First-principles data

With GGA-PBEsol, we obtain for RbGaBr6 (space group P1) a ΔHf of -1.06 eV per atom.
With LDA, we obtain for a sheet of Ge8S3Se3Te2 (space group Cm) (layer number N = 1) (remark: doubtful: it includes the strain energy of another functional's geometry) a ΔHf of -0.13 eV per atom.
With rVV10, we obtain for a sheet of Nb3Se2 (space group I4/mmm) (layer number N = 1) a ΔHf of -0.49 eV per atom.
With WC, we obtain for LiAg3Cd2Ge2Se6Te2 (space group P1) (remark: doubtful: it includes the strain energy of another functional's geometry) a ΔHf of -0.26 eV per atom.
With HSE, we obtain for Sc2Te3 (space group R-3c) (remark: doubtful: it includes the strain energy of another functional's geometry) a ΔHf of -1.43 eV per atom.
With HSE, we obtain for Ag9Cu (space group C2/m) (remark: doubtful: it includes the strain energy of another functional's geometry) a ΔHf of 0.03 eV per atom.
Calculations on La2Ni2O5 (space group P4_2/m) with TM yield a ΔHf of -2.39 eV per atom.
With TM, we obtain for LaIrCoP2 (space group I-4m2) (remark: doubtful: it includes the strain energy of another functional's geometry) a ΔHf of -0.99 eV per atom.